Computed values

optB86b-vdW predicts that PdInNiSn2 (space group P3m1) has an E_form of -0.23 eV/atom.

PBEsol predicts that tribarium tungstate (space group R-3) has a conduction-band effective mass of 0.99 m₀.

LDA predicts that Pd2InAl (space group P4/mmm) has a near-Fermi-level density of states (DOS, window half-width ≈ 0.2 eV) of 0.322 states/eV per atom and a Fermi velocity averaged over the Fermi surface of 8.695 10⁵ m/s.

HSE06 gives VIrGe (space group F-43m) (remark: without LO-TO splitting) a highest Γ-point phonon frequency of 242 cm-1.

PBEsol predicts that Al2SSe2 (space group Cc) (+1% biaxial strain in the (010) plane) (remark: without LO-TO splitting) has a highest Γ-point phonon frequency of 481 cm-1.

PBEsol+D3(BJ) predicts that Cu2ZnSiS2Te2 (space group C2) has an E_form of -0.33 eV/atom.

PBEsol gives KIn4I5 (space group I4/m) an E_form of -0.76 eV/atom.

LDA predicts that Mg2Hg4TeSSe4 (space group C2/m) (remark: doubtful: the cell isn't fully relaxed) has an E_form of -0.44 eV/atom.